DFT results

AlFe$_{2}$(001) (space group I4$_{1}$/amd, tetragonal), thickness t = 11.2 Å by DFT (r2SCAN) → net magnetic moment μ 1.65 μB/atom
AlCo$_{5}$ (space group P$\bar{6}$2m, hexagonal) by DFT (PBEsol) → net magnetic moment μ 1.13 μB/atom
Co$_{3}$Mn$_{3}$Si$_{2}$(11$\bar{2}$0) (space group R3m, rhombohedral), thickness t = 5.9 Å by HSE03 → net magnetic moment μ 2.00 μB/atom
Cu$_{6}$Au$_{5}$Mn (space group Immm, orthorhombic) by DFT (r2SCAN) → net magnetic moment μ 0.35 μB/atom
CuK$_{2}$O$_{2}$, (110) film, around 11 Å in thickness, indices relative to the ordered structure's axes by DFT (r2SCAN) → net magnetic moment μ 0.20 μB/atom
WCo8 (space group I4/mmm) by hybrid DFT (HSE06) → net magnetic moment μ 1.67 μB/atom
ReFeP (space group Pnma), (010) surface, 5.6 Å film by DFT (PBEsol) → net magnetic moment μ 0.30 μB/atom
Co2PtCu2 (space group Immm), (110) surface, 8.4 Å film by hybrid DFT (HSE06) (remark: doubtful: the cells may be in different spin or electronic states, so their differences needn't come from the stated change) → net magnetic moment μ 0.82 μB/atom
V$_{3}$WSe$_{8}$ (space group Cm, monoclinic), sheet, 2-layer-thick film by HSEsol → net magnetic moment μ 0.25 μB/atom
SnRuU (space group P$\bar{6}$2m, hexagonal) by DFT (PBEsol) → net magnetic moment μ 0.44 μB/atom
FeRu$_{2}$Nb(110) (space group P4/mmm, tetragonal), thickness t = 8.8 Å by DFT (LDA) → net magnetic moment μ 0.88 μB/atom
Ni$_{8}$Te(001) (space group I4/mmm, tetragonal), thickness t = 5.4 Å by DFT (PBEsol) → net magnetic moment μ 0.39 μB/atom
Pd2Ni3 (space group Pm) by hybrid DFT (HSE06) → net magnetic moment μ 0.77 μB/atom
CoMn$_{3}$(110) (space group Fm$\bar{3}$m, cubic), thickness t = 6.0 Å by r2SCAN+rVV10 → net magnetic moment μ 3.34 μB/atom
Co$_{2}$LaP$_{2}$(100) (space group P4/nmm, tetragonal), thickness t = 8.0 Å by DFT (r2SCAN) (remark: doubtful) → net magnetic moment μ 0.00 μB/atom
RhTaBaO$_{6}$(11$\bar{2}$0) (space group P312, trigonal), thickness t = 7.9 Å by HISS → net magnetic moment μ 0.07 μB/atom
VTi$_{2}$Se$_{6}$ (space group C2/m, monoclinic), sheet, 1-layer by HSE06+D3(BJ) → net magnetic moment μ 0.18 μB/atom
Ni$_{2}$Co, (001) film, thickness ≈ 10 Å, Pt substituted for the outermost Ni by AM05 → net magnetic moment μ 0.98 μB/atom
Ru$_{3}$CoGeSi$_{3}$ (space group R3, rhombohedral) by HISS → net magnetic moment μ 0.13 μB/atom
PbMn$_{4}$Sc$_{4}$Si$_{3}$ (space group I4mm, tetragonal) by DFT (PBEsol) → net magnetic moment μ 0.71 μB/atom
Sr3Co2O4Cl2, (101) film, about 8 Å thick, with Mn for the outermost Co by DFT (PBEsol) → net magnetic moment μ 0.60 μB/atom
VTiO$_{4}$ (space group Pmma, orthorhombic) by BEEF-vdW → net magnetic moment μ 0.17 μB/atom
Co$_{2}$Fe$_{8}$Si(100) (space group C2/m, monoclinic), thickness t = 13.7 Å by DFT (r2SCAN) → net magnetic moment μ 2.28 μB/atom
Ni$_{3}$Pt$_{2}$Co (space group Cm, monoclinic) by DFT (r2SCAN) → net magnetic moment μ 0.84 μB/atom
Ni$_{2}$PdPt(11$\bar{2}$0) (space group R$\bar{3}$m, rhombohedral), thickness t = 4.0 Å by DFT (PBEsol) → net magnetic moment μ 0.62 μB/atom
FeCuAs2O6 (space group R3) by EV93 → net magnetic moment μ 0.30 μB/atom
PrAsTe (space group Pnma, orthorhombic) by DFT (r2SCAN) → net magnetic moment μ 0.67 μB/atom
Ni$_{2}$Fe$_{3}$Mn (space group P4mm, tetragonal) by HSE12s → net magnetic moment μ 2.63 μB/atom
Ni$_{4}$Co$_{4}$Mn, (100) film, thickness: approx. 11 Å, indexing: ordered cell, substitution: Pt for outermost Ni by DFT (PBEsol) → net magnetic moment μ 1.35 μB/atom
UNa$_{2}$O$_{3}$ (space group C2/m, monoclinic) by DFT (PBEsol) → net magnetic moment μ 0.33 μB/atom
IrV$_{2}$Te$_{6}$ (space group C2/m, monoclinic) by HSEsol → net magnetic moment μ 0.41 μB/atom
V4Fe5Ga (space group P4/mmm), (110) surface, 6.0 Å film by DFT (PBEsol) → net magnetic moment μ 0.03 μB/atom